DFT results

Within rev-vdW-DF2, a two-dimensional crystal of Ge$_{2}$Si (space group I4/mmm, No. 139) (3 layers thick) is found to have a work function φ of 4.68 eV.